compound & method & remark & result \\
\hline
B2 YbIn (110)/tetragonal ZnGa$_2$Se$_4$ (100) interface & r2SCAN+rVV10 with HSE06 band edges & this method failed a lab check: a barrier's change between two metals on one substrate & n-SBH 0.78 eV; p-SBH 1.64 eV \\
film of Zn (0001) on YTaO$_4$ ($\bar{1}$11) & r2SCAN+rVV10 with HSE06 band edges & - & n-SBH 1.59 eV \\
amorphous Ta0.9Zr0.1O2.45 on GaP & r2SCAN with hybrid band edges & a learned potential made the glass; this method failed its lab check & conduction band offset (Ta$_{0.9}$Zr$_{0.1}$O$_{2.45}$ relative to GaP) 0.647 eV; valence band offset (hole barrier) 2.74 eV \\
amorphous SiZrO$_4$ deposited on InGaSb$_2$ & r2SCAN with hybrid band edges & a learned potential made the glass; this method failed its lab check & conduction band offset (SiZrO$_4$ relative to InGaSb$_2$) 3.239 eV; valence band offset (hole barrier) 3.949 eV \\
amorphous Ga$_{0.9}$Ca$_{0.1}$O$_{1.45}$ deposited on GaN & r2SCAN with hybrid band edges & a learned potential made the glass; this method failed a lab check: barrier for electrons & conduction band offset (Ga$_{0.9}$Ca$_{0.1}$O$_{1.45}$ relative to GaN) 0.404 eV \\
AlGaN$_2$ (0001)/CoSi$_2$ interface & r2SCAN with HSE06 band edges & this method failed its lab check & n-SBH 1.87 eV; p-SBH 2.31 eV \\
InGaP$_2$ (110)/HfSi interface & r2SCAN with HSE06 band edges & this method failed a lab check: a barrier's change between two contacts on one III–V crystal; this method failed a lab check: a barrier's change between two nitrides or other such compounds on Si or Ge & n-SBH 0.50 eV; p-SBH 1.23 eV \\
GaN (0001)/TaV$_2$ interface & r2SCAN with HSE06 band edges & this method failed its lab check & n-SBH 0.05 eV; p-SBH 3.10 eV \\
tetragonal WSi$_2$ (110)/hexagonal Na$_3$As (0001) interface & r2SCAN+rVV10 with HSE06 band edges & this method failed a lab check: a barrier's change between two metals on one substrate & n-SBH -0.22 eV; p-SBH 0.94 eV \\
amorphous Sc$_{0.9}$Nd$_{0.1}$O$_{1.29}$N$_{0.14}$ deposited on GaN & r2SCAN with hybrid band edges & a learned potential made the glass; this method failed a lab check: barrier for electrons; 4f levels left out & conduction band offset (Sc$_{0.9}$Nd$_{0.1}$O$_{1.29}$N$_{0.14}$ relative to GaN) 1.657 eV \\
6H-SiC (0001)/Ni$_2$Ga$_3$ interface & r2SCAN with HSE06 band edges & this method failed its lab check & n-SBH 1.03 eV; p-SBH 1.88 eV \\
GaN (10$\bar{1}$0)/RuO$_2$ interface & r2SCAN with HSE06 band edges & this method failed its lab check & n-SBH 1.73 eV; p-SBH 1.43 eV \\
I4/mmm MoSi2(110) on Pnma BaCu2S2(001) & r2SCAN+rVV10 with HSE06 band edges & this method failed a lab check: a barrier's change between two metals on one substrate & n-SBH 1.40 eV; p-SBH 0.63 eV \\
CsCl-type HoMg (111)/trigonal MgAl$_2$C$_2$ (0001) interface & r2SCAN+rVV10 with HSE06 band edges & this method failed a lab check: a barrier's change between two metals on one substrate; 4f levels left out & n-SBH 1.52 eV; p-SBH 1.00 eV \\
6H-SiC (0001)/Mo$_3$S$_4$ interface & r2SCAN with HSE06 band edges & this method failed its lab check & n-SBH 0.51 eV; p-SBH 2.40 eV \\
cubic CoSi$_2$ (111)/t-ZrO$_2$ (101) interface & r2SCAN+rVV10 with HSE06 band edges & this method failed a lab check: a barrier's change between two metals on one substrate & n-SBH 1.40 eV; p-SBH 4.29 eV \\
InAs (100)/Na interface & r2SCAN with HSE06 band edges & this method failed a lab check: a barrier's change between two contacts on one III–V crystal; this method failed a lab check: a barrier's change between two nitrides or other such compounds on Si or Ge & n-SBH -0.88 eV; p-SBH 1.13 eV \\
TiAl3-type NbGa$_3$ (001)/monoclinic B$_4$C (010) interface & r2SCAN+rVV10 with HSE06 band edges & this method failed a lab check: a barrier's change between two metals on one substrate & n-SBH 2.15 eV; p-SBH 1.63 eV \\
Fe2B on Si(001) & r2SCAN with HSE06 band edges & this method failed its lab check & n-SBH 0.51 eV; p-SBH 0.61 eV \\
ZrCr2 on AlN(0001) & r2SCAN with HSE06 band edges & this method failed its lab check & n-SBH 2.96 eV; p-SBH 2.65 eV \\
film of Cd (0001) on 4H-structured SiC (11$\bar{2}$0) & r2SCAN+rVV10 with HSE06 band edges & - & n-SBH 1.48 eV \\
monoclinic Pd$_5$B$_2$ (100)/tetragonal La$_2$Pd$_2$O$_5$ (110) interface & r2SCAN+rVV10 with HSE06 band edges & this method failed a lab check: a barrier's change between two metals on one substrate & n-SBH 0.65 eV; p-SBH 2.21 eV \\
TaNi2 on GaN(10-10) & r2SCAN with HSE06 band edges & this method failed its lab check & n-SBH 0.60 eV; p-SBH 2.55 eV \\
ZnO (0001)/MgGa$_2$ interface & r2SCAN with HSE06 band edges & this method failed its lab check & n-SBH -1.23 eV; p-SBH 3.73 eV \\